DFT results

Crystal & System & Theory & Remark & Result \\
\hline
reaction Al(CH3CH(CH2)CH3)3* + TiCpCl3* → Al(CH3CH(CH2)CH3)3Cl* + TiCpCl2* on Al-terminated γ-TiAl(110) & - & harmonic transition-state theory on RPBE//rev-vdW-DF2 & may include the slab's own magnetism; the program warned about an electronic state; only an estimate, as no saddle converged & common logarithm of the rate constant of the back reaction in s⁻¹ per site, at 300 °C and unit coverages -7.6 \\
H-transfer step from adsorbed AlHCl₂ to the Ir(111) surface, AlHCl₂* → AlCl₂* + H* & - & harmonic transition-state theory on optB88-vdW//rev-vdW-DF2 & the same calculation in rev-vdW-DF2 missed its lab check on barriers & common logarithm of the rate constant of the back reaction in s⁻¹ per site, at 300 °C and unit coverages 12.2; log10 of the reaction probability per gas-surface collision at 300 °C 0.0 \\
reaction NH* → H* + N* on Al/Ni-terminated NiAl(110) precovered with 10.7 O per nm² & 0.94 nm² cell & harmonic transition-state theory on optB88-vdW//rev-vdW-DF2 & the same calculation in rev-vdW-DF2 missed its lab check on clean surfaces' barriers; the surface itself rearranges & common logarithm of the rate constant of the back reaction in s⁻¹ per site, at 300 °C and unit coverages 3.7 \\
surface reaction RhH(PF₃)₂(ads) + H(ads) → Rh(PF₃)₂(ads) + H₂(ads) on Rh(111) & - & harmonic transition-state theory on r²SCAN+rVV10//rev-vdW-DF2 & the same calculation in rev-vdW-DF2 missed its lab check on barriers; the barrier may be far too high, as the path may not begin at the reactant's lowest pose; no saddle was found on the path; the slab's lower magnetic state isn't used & common logarithm of the rate constant of the back reaction in s⁻¹ per site, at 300 °C and unit coverages 10.6 \\
CCN(ads) → C2(ads) + N(ads) on Si-terminated tetragonal MoSi₂(112) & - & harmonic transition-state theory on rev-vdW-DF2 & this method missed its lab check on barriers; the surface itself rearranges; a much lower path may exist & common logarithm of the rate constant of the back reaction in s⁻¹ per site, at 300 °C and unit coverages 1.3 \\
surface dissociation step CH₃Cl* + * → CH₃* + Cl* on N/Ti-terminated TiN(100) & - & harmonic transition-state theory on RPBE//rev-vdW-DF2 & a structure isn't fully relaxed & common logarithm of the rate constant of the back reaction in s⁻¹ per site, at 300 °C and unit coverages -3.4; log10 of the reaction probability per gas-surface collision at 300 °C -5.5 \\
CH₃CH₂CH₃_ads → CH₃CHCH₃_ads + H_ads on aluminum-terminated Al₃Ti(110) & - & harmonic transition-state theory on RPBE//rev-vdW-DF2 & - & common logarithm of the rate constant of the back reaction in s⁻¹ per site, at 300 °C and unit coverages 5.1; log10 of the reaction probability per gas-surface collision at 300 °C -18.9 \\
reaction Mo((CH3)3CN)2Cl2* + AlH3* → Mo((CH3)3CN)2Cl* + AlH3Cl* on Mo(110) & - & harmonic transition-state theory on rev-vdW-DF2 & this method missed its lab check on barriers; a bond is so stretched that an adsorbate may be little more than its pieces; a lower path, on which other bonds change too, may exist; a lower minimum than the products' lies just after the saddle; the barrier may be far too high, as the path may not begin at the reactant's lowest pose & common logarithm of the rate constant of the back reaction in s⁻¹ per site, at 300 °C and unit coverages 8.1 \\
reaction SiCH3* + H* → CH4* + Si* on Si-terminated C54-TiSi2(111) & - & harmonic transition-state theory on optB88-vdW//rev-vdW-DF2 & the same calculation in rev-vdW-DF2 missed its lab check on barriers; the surface itself rearranges & common logarithm of the rate constant of the back reaction in s⁻¹ per site, at 300 °C and unit coverages -7.2 \\
elementary step cyclo[C(C)CCHCHCH]_ads → CHCHCHC(C)C_ads at the Ni/Si-terminated NiSi(111) surface & - & harmonic transition-state theory on RPBE//rev-vdW-DF2 & - & common logarithm of the rate constant of the back reaction in s⁻¹ at 300 °C 7.4 \\
reaction Ru(PhEt)(chd)* → Ru(PhEt)* + chd* on Ru(10-15) & PhEt: ethylbenzene, chd: 1,3-cyclohexadiene & harmonic transition-state theory on r²SCAN+rVV10//rev-vdW-DF2 & the same calculation in rev-vdW-DF2 missed its lab check on barriers & common logarithm of the rate constant of the back reaction in s⁻¹ per site, at 300 °C and unit coverages 0.4; log10 of the reaction probability per gas-surface collision at 300 °C 0.0 \\
reaction HCl* + O* → OH* + Cl* on Si-terminated tetragonal WSi₂(112) & - & harmonic transition-state theory on optB88-vdW//rev-vdW-DF2 & the same calculation in rev-vdW-DF2 missed its lab check on barriers; the surface itself rearranges & common logarithm of the rate constant of the back reaction in s⁻¹ per site, at 300 °C and unit coverages -1.3 \\